Computed values

- Hf(NH$_3$)F(a) → HfF(a) + NH$_3$(a), HfN(100), Hf/N termination: rev-vdW-DF2 d$_{TS}$(Hf-N), breaking bond 3.75 angstrom, ν$_{imag}$ of the transition state (magnitude, slab frozen) 228 1/cm, Q$_{ads}$^TS (Bader, net) -0.21 e, zero-point energy correction to the forward activation energy -0.03 eV